In the lab, unstrained Se (P3121) shows an electronic permittivity of 8 (in the basal plane, 298 K, crystalline).
Q: What does PBE+D3(BJ) give for Se in P3121 (+2% biaxial strain in the (0001) plane) (remark: doubtful)?
A: The mean clamped-ion dielectric constant is 18.10.

Task: estimate the GGA-PBE result for CoPtCu in I4mm, No. 107 (with the lattice vectors of CoNiCu).
Answer: mean nearest-neighbour distance 2.455 Å and average Pt-site bond length (12 nearest neighbors) 2.546 Å